Calculations on a Ga atom (bonded to 4 O; 2.34 Å from the defect) at interstitial H (charge +1; as a hydroxyl; nearest metals Ga at 2.3 Å, Zn at 2.4 Å, Ga at 2.7 Å, Zn at 2.9 Å and Ga at 3.6 Å) in amorphous multicomponent oxide with In, Ga and Zn cations in a mole ratio of 1:1:2 with HSE06 on r²SCAN geometries (remark: such values missed their lab check; a learned potential made the glass) yield a ⁷¹Ga quadrupole coupling C_Q (eQV_zz/h) of -18.1 MHz.
With DFT (LDA), we obtain for polar o-Hf0.5Zr0.5O2 with 6.25% of the cations replaced by C (zero stress, single Hf15Zr15C2O64 SQS, single domain, axis 1 ∥ long axis, axis 3 ∥ P (fluorite reference)) (remark: not checked against measurements) an elastic constant C11 of 374 GPa, an elastic constant C22 of 368 GPa, an elastic constant C33 of 379 GPa, an elastic constant C23 of 132 GPa, an elastic constant C13 of 129 GPa and an elastic constant C12 of 146 GPa.
Calculations on N on O's site in amorphous In-Ga oxide (In:Ga = 1:1) (at an O site originally bonded to Ga at 1.98 Å, Ga at 2.04 Å, In at 2.16 Å, In at 2.54 Å) with HSE06 (relaxed in HSE06) (remark: a learned potential made the glass; not checked against measurements, and a related check on crystals missed; one site in one model) yield an effective correlation energy U_eff of -0.70 eV.
Calculations on isolated Y atom on a suspended pristine InSe monolayer with rev-vdW-DF2 on r²SCAN+rVV10 geometries (remark: the same calculation in r2SCAN+rVV10 missed its lab check; may not be converged; a lower state that displaces an atom of the sheet isn't counted) yield an E_ads at the most favorable site, referenced to the isolated atom, positive for binding of 4.45 eV.
Calculations on an unsupported (111) film with a thickness of 3.07 nm, made of CoSi2 (Fm-3m, No. 225) (30 atomic layers, Si termination top and bottom, bulk-truncated d_12(Si–Co) = 0.77 Å, ordered H adatoms (8.2 nm⁻²) on the top face only, 300 K, I ∥ [10-1], site-projected within atomic spheres) with DFT-r2SCAN yield a fraction of the ballistic conductance carried by layer 24 from the top (Si) of 1.2 %, a fraction of the ballistic conductance carried by layer 25 from the top (Si) of 1.3 %, a fraction of the ballistic conductance carried by layer 26 from the top (Co) of 8.7 %, a fraction of the ballistic conductance carried by layer 27 from the top (Si) of 1.2 %, a fraction of the ballistic conductance carried by layer 28 from the top (Si) of 1.5 % and a fraction of the ballistic conductance carried by layer 29 from the top (Co) of 10.9 %.
With r²SCAN-D4/SMD//B3LYP-D4, we obtain for the aqueous Y(OH)2(H2O)-OY(OH)2(H2O) + HF2⁻ reaction (Y–O cleavage, Y2O3 cluster model) (3 added explicit waters, c(etchant) = 1 mol/L, via initial addition of the new group to the metal) (remark: this method missed its lab check; the metal has fewer neighbors than in many solids, so may react far more easily than its film; the metal may hold too few waters; ωB97M-V's barriers on metals are below measured ones; forms with a further bridge, which can be much lower, were left out) a ΔG‡(25 °C, largest rise from reactants or any earlier minimum) of 38.9 kJ mol⁻¹ and a decadic logarithm of the Eyring–Polanyi rate per bond in s⁻¹ at 25 °C with etchant at 1 mol dm⁻³ of 6.0.
Calculations on Al(EtCp)Cl2 adsorbed on Al/Ir-terminated IrAl(110) with rev-vdW-DF2 (remark: this method missed its lab check on binding energies) yield a harmonic ΔG_ads at 200 °C, 10 Pa of -1.66 eV, a harmonic ΔG_ads at 300 °C, 10 Pa of -1.34 eV and a harmonic ΔG_ads at 400 °C, 10 Pa of -1.03 eV.
With one-shot HSE06 on r²SCAN+rVV10 orbitals and geometries, we obtain for a free-standing wurtzite (P6_3mc) AlN(10-10) slab with 5 cation layers (pristine surface) (remark: not checked against measurements; the k-mesh can miss a band edge) an E_vac − E_CBM(bulk) averaged over both faces of 1.37 eV.
With r²SCAN+rVV10, we obtain for layered hexagonal phase of GaN with a boron cation fraction of 4.17%, constrained to stay flat (+1% biaxial strain relative to the wurtzite phase's (0001) plane, one Ga46B2N48 SQS cell) an effective coordination number around Ga of 3.2, a mean Ga bond length of 1.869 Å, an effective coordination number around B of 3.0, a mean B bond length of 1.495 Å, an effective coordination number around N of 2.9 and a mean N bond length of 1.823 Å.
Calculations on the third transition state for cleavage of the Ti–O bond in the TiO2 cluster model Ti(OH)2F-OTi(OH)3 by HF2⁻ in aqueous solution (3 further explicit waters, etchant at 1 mol/L, a path on which the metal first binds the new group; at this point: Ti-O breaks) with B3LYP-D4/C-PCM yield a Ti–O(leaving group) distance of 2.937 Å and a magnitude of the imaginary wavenumber of 103 cm-1.
With HSE06 on r²SCAN geometries, we obtain for an O atom (bonded to 2 In and 1 Ga; to 1 In, 1 Ga and 1 Zn without the defect; 3.64 Å from the defect) at interstitial H (charge -1; as a hydroxyl; nearest metals Zn at 2.5 Å, Ga at 2.7 Å, In at 2.9 Å, Ga at 3.3 Å and Ga at 3.6 Å) in low-density a-InGaZnO4 model with ρ = 5.24 g·cm⁻³ (remark: such values missed their lab check; a learned potential made the glass; metals trap two of the electrons, and in HSE06 such forms are almost never as stable as charge +1; includes a lasting rearrangement of the glass; the sign means little, as η is near 1) a ¹⁷O quadrupole coupling C_Q (eQV_zz/h) of -4.11 MHz.
Calculations on an MFM capacitor at 0 V (ferroelectric: tetragonal P4mm PbTiO3 (001), both electrodes: Al (001)) (17 cation planes thick, ending in PbO, fcc Al strained to fit the film, abrupt single-domain model) with r²SCAN+rVV10 (remark: not checked against measurements) yield a mid-film strain along the film normal, referenced to bulk with identical in-plane lattice constants of -0.3 % and a mean out-of-plane polar shift between the cation and anion sublattices in the bulk of 0.41 Å.
With r²SCAN+rVV10, we obtain for an MFM capacitor at 0 V (ferroelectric: tetragonal P4mm BaTiO3 (001), both electrodes: V (001)) (17 cation planes thick, ending in TiO2, bcc V strained to fit the film, abrupt single-domain model, planes counted from the interface that the polarization points away from) (remark: not checked against measurements; the electrode is strained by up to 5.9%) a cation–anion polar displacement along the film normal in cation plane 7 of 0.13 Å, a cation–anion polar displacement along the film normal in cation plane 8 of 0.11 Å, a cation–anion polar displacement along the film normal in cation plane 9 of 0.13 Å, a cation–anion polar displacement along the film normal in cation plane 10 of 0.11 Å, a cation–anion polar displacement along the film normal in cation plane 11 of 0.13 Å and a cation–anion polar displacement along the film normal in cation plane 12 of 0.11 Å.
Calculations on BaPt2Ga2 (P21/c, No. 14) (relaxed using the r2SCAN functional, b the shortest axis and a the longest) with LAK + Boltzmann transport with a constant mean free path (remark: the same calculation in r2SCAN missed its lab check; a component's sign depends on the scattering that is assumed; so anisotropic that a polycrystal's value can lie far from the mean) yield an ordinary R_H at 295 K (low-field limit, directional average, negative if electron-like) of 5.73 ×10⁻¹⁰ m³/C.
Calculations on an isolated pair of neutral Zn and Kr atoms (lowest electronic state found, relative to the separate atoms) with scalar-relativistic PBE0 (remark: not checked against measurements) yield an interatomic potential at 1.2 Å of 52.02 eV, an interatomic potential at 1.3 Å of 35.14 eV, an interatomic potential at 1.4 Å of 23.99 eV, an interatomic potential at 1.5 Å of 16.55 eV, an interatomic potential at 1.6 Å of 11.58 eV and an interatomic potential at 1.8 Å of 5.930 eV.
With DFT (LDA), we obtain for yttrium-doped wurtzite Ga0.75Sc0.25N (12.5% of cation sites) (σ = 0, monodomain, single SQS configuration, Ga30Sc12Y6N48) (remark: not checked against measurements) a piezoelectric tensor component e33 of 2.41 C/m2, a piezoelectric tensor component e31 of -0.67 C/m2, a piezoelectric tensor component e15 of -0.28 C/m2 and an effective thin-film piezoelectric coefficient e31,f of -2.23 C/m2.